Computed values

Formula  Space group  Case  Theory  Remark  Result
IrO(CH2CHCHCH2)* dissociation to Ir(CH2CHCHCH2)* + O* at the (211) surface of iridium  -  -  harmonic transition-state theory on RPBE//rev-vdW-DF2  -  log₁₀ of the forward rate constant k_f (s⁻¹) at 200 °C 8.3; log₁₀ of the forward rate constant k_f (s⁻¹) at 300 °C 9.2; log₁₀ of the forward rate constant k_f (s⁻¹) at 400 °C 9.8; log10 of the reverse rate constant in s⁻¹ at 300 °C, per site at unit coverages 2.2
the reaction O2* → 2 O* on Ru(10-15) precovered with 1.2 dmbd per nm²  -  1.69 nm² cell, dmbd: 2,3-dimethylbutadiene  rev-vdW-DF2  not checked against measurements; an adsorbed state may be short-lived; it may split as it lands  reaction energy relative to isolated adsorbed species, without coadsorbate interactions -3.68 eV
tantalum  Im-3m  iodine atoms randomly occupying tantalum lattice sites, concentration of 3.0 per 100 host sites  DFT (PBEsol)  -  typical I–I nearest-neighbor distance 4.83 Å; typical distance d(I–Ta) to the closest Ta atom 2.84 Å; typical Ta–Ta nearest-neighbor distance 2.80 Å
aqueous-phase Si-N cleavage by HF + HCl in Si(NH2)(OH)2-NHSiH3 (SiN cluster model)  -  associative reaction path, 1 M etchant as a preformed complex, 3 added explicit waters  ωB97M-V/SMD//B3LYP-D4  this method missed its lab check; in ωB97M-V/SMD it lies below a neighboring minimum, so is no barrier from that side  Gibbs free energy of the second transition state (H transfer) relative to the separated reactants at 25 °C -51.6 kJ/mol
zircon (ZrSiO4)  -  (F_O + H_i) complex, charge 0, C1 symmetry, local vibrational mode: the 3rd highest of 4, in a phonon gap  HSE06 at r2SCAN's lattice  its lab check passed, but had no case like this  ω_harm 845 cm⁻¹
charge-compensated Tb-doped tetragonal Hf0.5Zr0.5O2 (P42/nmc) with Tb on 18.8% of cation sites and vacancies on 4.69% of O sites  -  fully relaxed Hf13Zr13Tb6O61 supercell, one special quasi-random structure  r2SCAN meta-GGA  not checked against measurements; the tetragonal cell is distorted, and is tetragonal only on average; nearer to cubic than to tetragonal  orientationally averaged ε_∞ 4.73
Si–H bond-breaking reaction of Si(SiH3)3–H, a cluster model for Si, with F⁻(aq)  -  with 1 more explicit water and 1 M etchant, adduct-forming associative path  r2SCAN-D4/SMD//B3LYP-D4  this method missed its lab check; the change with temperature is unreliable; with so few waters the barrier may be far off  log₁₀(k_TST/s⁻¹) per bond (80 °C, [etchant] = 1 M) 2.0
entrance-channel complex of the gas-phase MoBr4 + CH3OH → Mo(CH3O)Br3 + HBr protolysis  -  spin multiplicity 3  r2SCAN-D4//ωB97X-D3(BJ)  not checked against measurements  relative enthalpy ΔH at 298 K (isolated reactants taken as zero) -63.6 kJ/mol
(101)-oriented alpha-cristobalite SiO2 with 4.9 Q3 Si-OH surface sites per nm²  -  band of the bend of OH bonded to Hf and Si (one mode per cell) at the reacting site after the step O-HfCl3* + HCOOH → O-HfCl2(O2CH)* + HCl (earlier: HfCl4 binds at O-H and loses Cl as HCl), cell area 1.6 nm²  rev-vdW-DF2  such values missed their lab check in r2SCAN+rVV10; the product may have lower forms  harmonic vibrational wavenumber ν̃ 1105 cm⁻¹
ordered Mg0.125Zn0.875Se  F-43m  Ru_Mg defect, chemically ordered alloy  r2SCAN meta-GGA  this charge state isn't settled  Ru–Se nearest-neighbour bond length for charge 0 2.52 Å; off-center displacement of Ru (charge state 0) 0.01 Å
clean MgO(100) surface  -  surface Mg atom (bonded to 5 O, and to O of the adsorbate; 0.1 Å above the adsorbate-free surface's top heavy atom; one of 2 alike) beside reacted hexafluoroacetylacetone (enol) (split into C5HF6O2 (on Mg) and H (on O)), adsorbed at an areal density of 0.71/nm²  PBEsol ΔSCF on r2SCAN+rVV10 geometries  its lab check passed, but had no case like this; other products may be lower  XPS chemical shift of Mg 2p3/2 from the substrate component 0.86 eV
Si0.5Ge0.5(100)-(2×1), with one H on each dimer atom, then modified (H replaced by Cl: 3.3 per nm²)  -  recoil ejection of Cl from the surface, kick along the outward normal to the Cl atom, which has 1 Cl-Si bond to the surface and is outermost, 1.22 nm² cell at 0 K  r2SCAN molecular dynamics  not checked against measurements  estimated asymptotic outward kinetic energy of Cl for an initial recoil energy of 5.075 eV 0.13 eV; estimated asymptotic outward kinetic energy of Cl for an initial recoil energy of 6.109 eV 1.40 eV
Si(CH3)2(CH2Cl)(OSiH3) + HF → SiF(CH3)2(CH2Cl) + SiH3(OH) (in water)  -  non-ionized species at 1 mol·L⁻¹ in pure water, solvent not modeled explicitly  LC-ωPBE-D3(BJ)/SMD//B3LYP-D4  checked against only a few measurements; the continuum hydrates HF too weakly  free-energy change ΔG from reactants to products at 25 °C -27.6 kJ/mol
Al2Sc  Fd-3m  suspended 1.19 nm diameter [110]-oriented nanowire, 33 atoms per unit cell, composition Al22Sc11  r2SCAN meta-GGA  magnetic here, unlike the bulk, perhaps spuriously  mean relative bond-length change Δd/d_0 on relaxing the ideal bulk-truncated structure -0.8 %; greatest width of the nanowire between atomic centres 11.2 Å
amorphous In-Ga-Zn oxide (In:Ga:Zn = 3:1:1)  -  In atom (bonded to 5 O at 2.06 to 2.41 Å), defect-free, quenched sample 7  r2SCAN meta-GGA  such values missed their lab check, which had only other elements; a learned potential made the glass; the sign means little, as η is near 1  ¹¹⁵In NQCC (C_Q) 236 MHz; η (EFG) 0.99
I loss from SiH2I2* to give SiH2I* and I* on the Si-terminated (110) facet of Mo3Si already carrying 8.9 Si adatoms per nm²  -  surface cell area 1.35 nm²  RPBE//rev-vdW-DF2  not checked against measurements  reaction energy relative to isolated adsorbed species, without coadsorbate interactions -0.84 eV